Calculated properties

HSE06 on r²SCAN geometries run on amorphous In-Ga-Zn oxide (In:Ga:Zn = 3:1:2), O atom (bonded to 4 In; 3.15 Å from the defect) at an O vacancy holding one H (charge +1; as H on metal; the missing O was bonded to 2 In, 1 Ga and 1 Zn; nearest metals In at 2.0 Å, In at 2.2 Å, Ga at 2.3 Å, Zn at 2.9 Å and Ga at 3.3 Å) (remark: such values missed their lab check; a learned potential made the glass) finished: electric quadrupole coupling constant C_Q of the O-17 nucleus = 1.17 MHz
PBE0-D3(BJ) run on gas-phase reaction SiMe3(nBu) → SiMe3 + nBu finished: reactant Si-C distance to the leaving group = 1.882 Å, Wiberg-Mayer bond order to the leaving group (total) = 0.87, compliance-based force constant of the bond that breaks = 276 N/m, sum of Bader atomic charges over the leaving ligand in the reactant = -0.70 e, vertical bond dissociation energy, electronic energy only = 406 kJ mol⁻¹
RPBE//r²SCAN+rVV10 run on ZnF2(110), reaction ZnCl* + F* → Zn vacancy + ZnFCl(g) at a top Zn atom (originally bonded to 5 F), 1.65 nm² cell (remark: not checked against measurements) finished: energy cost of releasing the etch product from the surface into the gas phase = 1.29 eV
DFT-PBEsol run on Pca2₁ ZrO2 with 6.25% Y on cation sites, compensated by vacancies on 1.56% of O sites, (001) epitaxial film, biaxial strain of +1%, alloy modelled by one Zr30Y2O63 SQS, spatially uniform switching where the spacer layers turn polar and the polar layers turn into spacers (remark: not checked against measurements) finished: energy barrier to polarisation reversal, ΔE_b = 29.9 meV per formula unit, end-point energy difference of the switching path (final minus initial) at fixed dopant arrangement = 13.4 meV per formula unit, spontaneous polarization P_s (half the switched charge along c) = 45.2 μC cm⁻²
PBE0-D3(BJ)//ωB97X-D3(BJ) run on the gas-phase dissociative electron attachment e⁻ + InHCl2 → InCl2 + H⁻ (remark: not checked against measurements) finished: thermochemical threshold at 0 K = 2.13 eV
r²SCAN+rVV10//rev-vdW-DF2 run on MoO2F2 adsorbed on Mo(110) precovered with 23.2 B per nm², 1.12 nm² cell (remark: the same calculation in rev-vdW-DF2 missed its lab check on clean surfaces; it may split as it lands; it binds differently on the clean surface) finished: shift in adsorption energy vs. the clean surface (positive if weaker) = 4.07 eV
r²SCAN+rVV10 run on 4-atom Sb cluster on the unpassivated (001) surface of β-Mo2N-type tetragonal W2N, no chemical reaction with the support (remark: this method missed its lab check; the slab's magnetism may be an artefact; the surface is metastable, as it has a lower form) finished: energy of the heaped or upright form less the flat-lying form = 3.44 eV
DFT-r2SCAN run on diamond cubic Si [Fd-3m], substitutional selenium (SeSi), total spin moment of 1 μB in the +1 charge state and 0 μB in the 0 charge state (remark: such values missed their lab check) finished: lattice relaxation energy in charge state +1, starting from the relaxed structure of charge state 0 = 0.02 eV, HR factor, q = +1, starting at the q = 0 geometry = 0.44, effective harmonic phonon energy of the q = +1 potential energy curve in the +1/0 configuration coordinate diagram = 37 meV, lattice relaxation energy in charge state 0, starting from the relaxed structure of charge state +1 = 0.02 eV, HR factor, q = 0, starting at the q = +1 geometry = 0.44, effective harmonic phonon energy of the q = 0 potential energy curve in the +1/0 configuration coordinate diagram = 36 meV
r²SCAN on r²SCAN+rVV10 geometries run on amorphous SiO2 with 4.1 OH per nm², surface O atom (bonded to H and Si, and to Hf of the adsorbate; donating an H bond to O; 1.2 Å below the adsorbate-free surface's top heavy atom; one of 2 alike) beside intact adsorbed HfBr4, coverage 0.69 per nm² (remark: one small patch, and a learned potential made the glass; the surface is metastable, as it has a lower form) finished: Bader atomic charge q(O) in the electronic ground state = -1.48 e, Bader charge on core-ionised O, counting the hole's positive charge = -0.90 e
DFT-r2SCAN run on Mo interstitial in amorphous SiBCN with an H content of 8%, charge q = 0, average of all cells (remark: not checked against measurements; the glass is a bond-switching model; the guest binds to a flaw of the glass in some cells; a lower path may be missing; an electronic state is unsure) finished: E_m for migration 10 Å away from the lowest-energy site = 4.72 eV
ωB97M-V/SMD//B3LYP-D4 run on the aqueous cleavage of the Ga-P bond of Ga(OH)2(H2O)-PH2 (a cluster model of GaP) by acid hydrolysis with H3O⁺, 4 further explicit waters, etchant at 1 mol/L, hydrolysis (remark: this method missed its lab check; in ωB97M-V/SMD it lies below a neighboring minimum, so is no barrier from that side; includes the metal's uptake of water; the metal may hold too few waters) finished: G(TS2) − G(separated reactants) for the Ga–P bond-breaking step at 25 °C = -10.4 kJ mol⁻¹
B2GP-PLYP-D3(BJ)//ωB97X-D3(BJ) run on gas-phase dissociation Pd(allyl)(NH2) → Pd(NH2) + allyl (remark: not checked against measurements) finished: bond dissociation energy D_0 = 3.09 eV
HSE06 (partly with r²SCAN force constants) + T-matrix and Boltzmann transport run on zinc-blende SiC, interstitial fluorine (F_i), defect charge -1, concentration 1e20 cm⁻³, carrier-phonon scattering not included (remark: the same calculation in r2SCAN missed its lab check on dopants that give free carriers; the defect's scattering is probably a little low; may not be converged in the phonon mesh) finished: lattice thermal conductivity κ_L at 200 K = 512 W/(m·K), lattice thermal conductivity κ_L at 400 K = 244 W/(m·K), lattice thermal conductivity κ_L at 600 K = 165 W/(m·K)
ωB97M-V//ωB97X-D3(BJ) run on gaseous Sc(NH2)2⁺, cation of: diamidoscandium finished: ground state multiplicity M = 1
PBE0-D3(BJ)//ωB97X-D3(BJ) run on gas-phase dissociative electron attachment e⁻ + Cu(acac)(OH2) → Cu(OH2) + acac⁻, acac: acetylacetonato (remark: not checked against measurements) finished: thermochemical threshold at 0 K = 1.04 eV
PBE0-D3(BJ) on r²SCAN+rVV10 geometries run on amorphous SiBCN with 8% H (modelled as Si28B24N54C8H10), one H2 molecule, at one cell's bottleneck, in a ring of 8 Si, 3 B and 11 N atoms, centred 1.91 Å from the nearest atom of the undisturbed glass, closest contact H to H 1.86 Å (remark: not checked against measurements; the glass is a bond-switching model; for the intact gas, which may also react with the glass) finished: percolation barrier for permeation through the glass, measured from the free gas = 0.22 eV, overall diffusion barrier along the optimal minimum-energy path (MEP) through the glass, referenced to the lowest-energy site = 0.43 eV